Calculated properties

a-InGaZnO$_4$ at a low density of 5.53 g/cm³, O atom (bonded to 2 In and 2 Ga at 1.87 to 2.34 Å), defect-free, quenched sample 2 | HSE06 on r²SCAN geometries (remark: such values missed their lab check; a learned potential made the glass) | ¹⁷O quadrupolar coupling constant C_Q 3.09 MHz